{"compound": "TlBiS2", "space_group": "R3m", "method": "HSE06", "ΔHf [eV/atom]": -0.39}
{"compound": "CuBiTe2", "space_group": "I-42d", "method": "HSE06", "remark": "doubtful: it includes the strain energy of another functional's geometry", "ΔHf [eV/atom]": -0.11, "expt.": "CuBiTe2 (phase not stated): formation enthalpy = -61.3 kJ/mol (298 K, EMF)"}
{"compound": "YSeF", "space_group": "C2/m", "method": "rev-vdW-DF2", "ΔHf [eV/atom]": -2.92}
{"compound": "BeAg2GeSe4", "space_group": "Aem2", "method": "r2SCAN", "ΔHf [eV/atom]": -0.33}
{"compound": "SrPdCuAsSb", "space_group": "P4/nmm", "method": "MACE-MPA-0 (machine-learned potential)", "ΔHf [eV/atom]": -0.63}
{"compound": "AgCu3", "space_group": "P4/nmm", "method": "WC", "ΔHf [eV/atom]": 0.05}
{"compound": "BaPd2O4", "space_group": "P21/m", "method": "PBEsol", "remark": "doubtful: two programs disagree under PBEsol", "ΔHf [eV/atom]": -1.14}
{"compound": "BaPbTa2O6", "space_group": "P4/mmm", "method": "WC", "remark": "doubtful: it includes the strain energy of another functional's geometry", "ΔHf [eV/atom]": -2.53}
{"compound": "PbSnSTe", "space_group": "I-4m2", "method": "r2SCAN", "ΔHf [eV/atom]": -0.40}
{"compound": "Rb2MnI4", "space_group": "I4/mmm", "method": "LDA", "remark": "not the ground state", "ΔHf [eV/atom]": -1.21}
{"compound": "ordered Mg0.25Cd0.75Se0.25Te0.75", "space_group": "Amm2", "method": "MACE-MPA-0 (machine-learned potential)", "ΔHf [eV/atom]": -0.62}
{"compound": "SrMgZnSi2", "space_group": "P4_2/mmc", "method": "LDA", "ΔHf [eV/atom]": -0.35}
{"compound": "V3Cr3Ge2", "space_group": "R32", "method": "revTPSS", "remark": "doubtful: it includes the strain energy of another functional's geometry", "ΔHf [eV/atom]": -0.36}
{"compound": "Na2ZnSnCl6", "space_group": "R3", "method": "HSE06", "remark": "doubtful: it includes the strain energy of another functional's geometry", "ΔHf [eV/atom]": -1.40}
{"compound": "Cs4Au2PBi", "space_group": "Amm2", "method": "r2SCAN", "ΔHf [eV/atom]": -0.57}
{"compound": "Cs2NaCrI6", "space_group": "P-3m1", "method": "PBEsol", "ΔHf [eV/atom]": -1.22}